Computed values

MgSnSe2 (No. 164), on the lattice of MgGeSe2 by hybrid DFT (HSE06) → theoretical energy gap 0.36 eV
SnPbBe2SeTe3 (No. 6) by DFT (r2SCAN) → theoretical energy gap 0.33 eV
La4AsPBr4 (No. 12) by HISS → theoretical energy gap 0.00 eV
dicobalt silicide (No. 189) by HISS → theoretical energy gap 0.00 eV; vs experiment: Co2Si (Pnma): band gap 0 eV (metallic, no gap)
Hf6VMoSi4 (C2/m) by DFT (PBEsol) → theoretical energy gap 0.00 eV
HP-bismuth sesquioxide, -1.6% biaxial strain in the (0001) plane by GW (G0W0 from r2SCAN) → theoretical energy gap 2.43 eV; vs experiment: unstrained Bi2O3 (cubic): band gap 2.9 eV (300 K, approximate)
Sr2PtSe (R-3m) by hybrid DFT (HSE06) → theoretical energy gap 1.76 eV
D019 MoCo3 (P63/mmc) by OFR2 → theoretical energy gap 0.00 eV
BaRhSnGe2 (I4mm) by hybrid DFT (HSE06) → theoretical energy gap 0.00 eV
Ag2ZnSiS2TeSe (No. 1) by mBJ → theoretical energy gap 1.57 eV
MoGaAs (P4/nmm), on the lattice of TaGaAs by DFT (PBEsol) → theoretical energy gap 0.00 eV
Ti2W3CN4 (No. 156) by hybrid DFT (HSE06) → theoretical energy gap 0.00 eV
Li2AlIrO4 (No. 10) by hybrid DFT (HSE06) → theoretical energy gap 3.31 eV
MgB2GeO6 (No. 148) by hybrid DFT (HSE06) → theoretical energy gap 6.60 eV
Sr2IrGe (No. 160) by LAK → theoretical energy gap 0.00 eV
zinc titanium nitride (No. 122) by PBE0 → theoretical energy gap 3.46 eV